Computed values

## cubic Al3Sc (space group Pm-3m), He trapped at a vacancy of Sc, He in 12-fold Al coordination
PBEsol on rescaled r2SCAN geometries results
remark: not checked against measurements
binding energy of interstitial He to the vacancy (positive if they attract, without zero-point energy): 2.12 eV
binding energy of interstitial He to the vacancy (positive if they attract, with zero-point energy from r2SCAN): 2.15 eV